Within HSE06-D3(BJ)//r²SCAN+rVV10, the etch step (*N)2(*NH)SiF + HF(g) + iPrOH(g) → (*N)2SiF2···*NH2 + CH3(CH(CH3)(OH))(g) (HF adding across the Si-N back bond (to *NH), with iPrOH as the proton's relay) on β-Si3N4(0001) surface with 6.0 NH2 and 6.0 NH groups per nm² (in-plane supercell area: 1.50 nm2) (remark: not checked against measurements) is found to have a total co-adsorption energy of the two molecules in the initial state, negative for binding of -1.33 eV, a reaction energy ΔE = E(separated products) − E(separated reactants) of 0.22 eV, a reaction energy from the separated reactants to the adsorbed products, before desorption of -0.47 eV and an E_des(product) of 0.69 eV. The reaction O-Sb(NMe2)2* + H2O + H2O → O-Sb(NMe2)(OH)* + HNMe2 + H2O (co-reactant's ligand exchange; following O-H* + Sb(NMe2)3 → O-Sb(NMe2)2* + HNMe2; the grafted Sb is bonded to one O of the surface) on α-cristobalite SiO2(101) with 4.9 Q3 silanols (single Si-OH) per nm² (1.63 nm² simulation cell) was studied in r²SCAN+rVV10 (remark: not checked against measurements), where its co-adsorption energy of the two molecules in the initial state, with negative values meaning binding equals -1.18 eV, its net reaction energy including product desorption, from separated reactants to separated products equals -0.18 eV, its E(separated products, best site found) − E(separated reactants) equals -0.35 eV, its reaction energy from separated reactants to adsorbed products, before desorption equals -1.16 eV and its combined desorption energy of both gas-phase products equals 0.99 eV.